Calculated properties

At the r2SCAN level, a Zn atom (bonded to 3 O and 1 H; to 3 O without the defect; 1.79 Å from the defect) at an O vacancy with one H 2.9 Å away (charge -1; as H on metal; the missing O was bonded to 1 Ga and 3 Zn; the metals nearest to the vacant site are Zn at 1.7 Å, Ga at 1.7 Å, Zn at 1.7 Å, Zn at 2.6 Å and Zn at 2.9 Å) in amorphous multicomponent oxide with In, Ga and Zn cations in a mole ratio of 1:3:6 (remark: not checked against measurements; a learned potential made the glass; metals trap two of the electrons, and in HSE06 such forms are almost never as stable as charge +1; without the cell's charged background, about 0.2 eV higher per unit of positive charge; with the core hole its sign may differ) shows an initial-state Zn 1s binding-energy shift (relative to its element's mean in the defect-free film) of 0.18 eV and an initial-state Zn 1s binding-energy shift (relative to the same atom without the defect) of -0.65 eV.
According to HSE06 on r²SCAN geometries, an O atom (bonded to 3 Ga at 1.84 to 1.95 Å) in amorphous multicomponent oxide with In, Ga and Zn cations in a mole ratio of 2:3:1 (undefected host, quenched structure no. 5) (remark: such values missed their lab check; a learned potential made the glass) has a quadrupole coupling C_Q of ¹⁷O of 4.91 MHz.
According to optB88-vdW on rev-vdW-DF2 geometries, an ordered monolayer of the thiol C12H26S (R-SH → RS* + H*, R = dodecyl, H* on a surface anion) on pristine (110) face of RuO2 (remark: not checked against measurements; r2SCAN+rVV10's magnetism here may be an artefact; a small difference, which magnifies errors; at one density or more, a packing that reacted further is lower, so the layer may not last; at one density or more, without spin, though the layer may be magnetic) has a reaction energy per added molecule (on going from 3.40 to 5.10 per nm², negative if favourable) of -2.5 eV.
According to ωB97M-V//r²SCAN+rVV10, C2H4 adsorbed on bare β-Si3N4(0001) (coverage 0.67 per nm², intact) (remark: not checked against measurements; the surface is metastable, as it has a lower form) has an adsorption energy (negative if bound) of -2.72 eV.
At the HSE06 level, a substitutional Ga impurity at the Si site adjacent to a substitutional vanadium impurity at the Si site in 4H-SiC (No. 186) (Si_h–Si_k site pair, M(q = -1) = 1 μ_B, M(q = -2) = 2 μ_B) (remark: the pair isn't bound at some charges; such values missed their lab check) shows a relaxation energy (charge -1, from the geometry of charge -2) of 0.39 eV, a Huang Rhys factor (charge -1, from the geometry of charge -2) of 4.7, an effective phonon energy (charge -1, along the -1/-2 configuration coordinate) of 77 meV, a relaxation energy (charge -2, from the geometry of charge -1) of 0.39 eV, a Huang Rhys factor (charge -2, from the geometry of charge -1) of 4.7 and an effective phonon energy (charge -2, along the -1/-2 configuration coordinate) of 75 meV.
According to HSE06 on r²SCAN geometries, an O atom (bonded to 1 In and 2 Ga at 1.84 to 2.30 Å) in amorphous In-Ga oxide (In:Ga = 1:2) (defect-free, quenched sample 6) (remark: such values missed their lab check; a learned potential made the glass) has a quadrupole coupling C_Q of ¹⁷O of 4.81 MHz.
At the HISS level, a Si dangling bond (backed by three Si) with added S near the interface of SiO2 on Si0.75Ge0.25(001) strained to Si (0.8 Å into the Si0.75Ge0.25 from interface 2) (remark: one site in one model; one charge is only metastable; a lower structure may be missing; the passivant also bonds to other atoms; the defect moves or rebonds away from this site; a nearby site is lower; its depth differs with its charge; the same calculation in HSE06 missed its lab check) shows a transition level above valence band of Si0.75Ge0.25 (0/-1) of 1.59 eV.
At the r²SCAN+rVV10 level, the band of the bend of OH bonded to Si (mixed with the Si-O stretch of OH bonded to Si; 3 modes per cell) at the reacting site after the step Al-O-H* + HfCl4 → Al-O-HfCl3* + HCl (earlier: AlMe3 monomer binds at O-H and loses Me as CH4, then H2O replaces the grafted group's Me with OH, releasing CH4 (twice)) on OH-terminated α-cristobalite SiO2(101) with 4.9 single Si-OH groups per nm² (A_cell = 1.6 nm²) (remark: not checked against measurements; the product may have lower forms) shows an infrared intensity (per cell, field normal to the surface) of 210 km/mol.